First-principles data

Q: What does the study of adsorption in HSE06 (starting from r²SCAN's structures) give for the (210) facet of ZrCuGe (No. 62)?
A: The adsorption energy of H by HSE06 is -0.71 eV, the adsorption energy of OH by HSE06 is -1.359 eV and the adsorption energy of H less that of OH by HSE06 is 0.65 eV.

Q: What does r²SCAN+rVV10 give for the (0001) surface of Sc5Si3 (P63/mcm)?
A: The surface energy is 1.6 J/m2.

Task: estimate the r²SCANh result for orthorhombic calcium zirconium oxide (No. 62).
Answer: net moment 0.0 μB/atom

Task: estimate the r²SCAN+rVV10 result for CuInSnS4 (Imma).
Answer: energy of formation -0.6 eV/atom

Q: What does r²SCAN give for CuSi31B16P16 (C2) (remark: the magnetic order is undecided)?
A: The largest atomic moment is 0.07 μB and the magnetisation is 0.01 T.

Q: What does r²SCAN give for Zr3Nb2Ge3 (No. 193)?
A: The volume is 19 Å³/atom.

Q: What does r²SCAN give for GaAl3As4 (P-43m)?
A: The energy of formation is -0.6 eV/atom.

Q: What does r²SCAN give for As at infinite dilution in Co7Si16As (No. 225)?
A: The heat of solution of the dopant is 0.49 eV, the heat of solution of the dopant at saturation is 0.63 eV and the change of volume by one atom of the dopant is 2.8 Å³.

Task: estimate the the study of doping limits (r²SCAN, against HSE06's band edges) result for SrCaTi2O6 (No. 63).
Answer: n-type doping limit below the conduction-band bottom -1.08 eV

Q: What does r²SCAN+rVV10 give for MgZr(BO3)2 (No. 148)?
A: The shear modulus is 84 GPa and the Young's modulus is 213 GPa.

Task: estimate the the study of doping limits (r²SCAN, against HSE06's band edges) result for CuCdAlTe3 (No. 122).
Answer: p-type doping limit above the valence-band top 0.22 eV and n-type doping limit below the conduction-band bottom 0.888 eV

Task: estimate the r²SCAN result for PrCuSn2 (No. 63).
Answer: density 7.68 g/cm³, energy above competing phases 24 meV/atom and states at Fermi level 0.19 per eV per atom

Q: What does r²SCAN give for wurtz-stannite Cu2HgSiS4 (anion: S)?
A: The energy of hydrolysis to H2S is -1.21 eV per H₂O.

Q: What does rev-vdW-DF2 give for Bi2Se (No. 164)?
A: The energy of formation is -0.2 eV/atom.

Task: estimate the HSE result for TmSc(BO3)2 (R-3) (remark: 4f levels left out).
Answer: calculated least direct gap 6.62 eV and calculated band gap with spin-orbit coupling 6.62 eV

Q: What does derived from HSE06, and from the study of doping limits (r²SCAN, against HSE06's band edges) give for BaGa2As2 (P21/c)?
A: The span between the two doping limits is 1.91 eV.

Task: estimate the r²SCAN result for MnNi7 (No. 123).
Answer: volume 11 Å³/atom

Task: estimate the GGA-PBEsol result for MgAuZn2 (No. 139).
Answer: volume 15 Å³/atom

Q: What does r²SCAN give for a dilute Mn solute in V3SiC (Cmcm)?
A: The heat of solution of Mn is 0.54 eV, the heat of solution of Mn at saturation is 0.66 eV and the change of volume by one atom of Mn is 0.1 Å³.

Q: What does B3LYP give for ordered In0.0625Ga1.9375O3 (No. 146)?
A: The calculated band gap is 4.5 eV.

Q: What does r²SCANh give for Zn12CrW11O48 (No. 5) (spin polarization neglected)?
A: The volume is 11 Å³/atom.

Q: What does r²SCAN give for NiRh4Ge2 (No. 166)?
A: The density is 10.34 g/cm³, the energy above competing phases is 5 meV/atom, the cohesive energy is 5.28 eV/atom and the states at Fermi level is 0.47 per eV per atom.

Q: What does r²SCAN give for the (30-1) facet of Ni16GeP5 (No. 2) (spin polarization neglected)?
A: The work function is 4.9 eV.

Task: estimate the r²SCAN+rVV10 result for BaPb15Se16 (No. 229).
Answer: shear modulus 29 GPa and Young's modulus 73 GPa